Calculated properties

Na4Hg4TeSe3 (Cm) / r2SCAN+rVV10 / hole mass (harmonic mean over directions): 0.679 m_e / energy of mixing from NaHgSe and NaHgTe in the C2/m structure: 2.959 meV/atom
PtPdAl2 (Fm-3m) / LDA / energy of formation: -0.99 eV per atom
Ra4As3PH4 (R3m) / r2SCAN+D3(BJ) (remark: doubtful) / mean electronic relative permittivity: 5.901 / long-wavelength refractive index (mean over directions): 2.429
Ta2Ti2GeSi (P4mm) / PBEsol / lowest optical phonon at the zone centre (negative if imaginary): 83.03 cm⁻¹
Na2InNbO4 (I-42m) / GAM (remark: doubtful: it relaxed to a cell whose proportions differ from the given one's by over 8%) / lowest optical phonon at the zone centre (negative if imaginary): -71.54 cm⁻¹ / mean electronic relative permittivity: 3.824 / long-wavelength refractive index (mean over directions): 1.955 / birefringence (extraordinary less ordinary index): -0.171
ScCu3Al2O6 (P-3m1) / PBEsol (remark: without LO-TO splitting) / top optical phonon: 798 cm⁻¹
Hf2Ga (I4/mmm) / PBEsol / lowest optical phonon at the zone centre (negative if imaginary): 126.8 cm⁻¹
SrCaAuSb (F-43m) / HSE06 / energy of formation: -0.95 eV per atom
Cd2PbS2Te (I-4m2) / r2SCAN+rVV10 / volume: 31.4 Å³ per atom
MgZrN2 (R-3m) / WC / volume: 11.4 Å³ per atom
Rb2ZrCl2I4 (C2/m), +1.5% (001) biaxial strain / r2SCAN (remark: without LO-TO splitting) / top optical phonon: 308 cm⁻¹
ordered Mg0.5Cd0.5Cu (Fm-3m) / HSE06 / volume: 15.8 Å³ per atom
Mg2Ga (P4/nmm) / MACE-MPA-0 (machine-learned potential) / energy of formation: -0.09 eV per atom [experiment: Mg2Ga (P-62c): formation enthalpy = -35.1 kJ/mol (referred to solid Mg and solid Ga)]
Si2Sb2Te5Se (P1) / rVV10 / mean electron mass: 0.11 electron masses
HfTaV2Ge2 (P4mm) / LAK / energy of formation: -0.53 eV per atom
MgZrCuAg (F-43m) / r2SCAN / volume: 17.5 Å³ per atom
InPCl6 (P312) / rVV10 / calculated smallest direct gap: 2.715 eV
SrYAuS3 (Cmcm) / MACE-MPA-0 (machine-learned potential) / energy of formation: -1.57 eV per atom
Nb2Ni3Co (R-3m) / HSE06 (remark: without LO-TO splitting) / top optical phonon: 398 cm⁻¹
CsBiS2 (R-3m) / r2SCAN / hole mass (harmonic mean over directions): 0.850 m_e
Sc3Sb2 (R-3m) / PET-OMAD-S (machine-learned potential) / bulk modulus: 54 GPa
Cs4Cu4Te3Se (Cm), -4.5% [100] uniaxial strain / r2SCAN (remark: without LO-TO splitting) / top optical phonon: 303 cm⁻¹
Ca3Zn3BiSb2H3 (R3) / r2SCAN / mean electronic relative permittivity: 11.13 / long-wavelength refractive index (mean over directions): 3.336
TaAgPd (Ama2) / SOGGA / bulk modulus: 209 GPa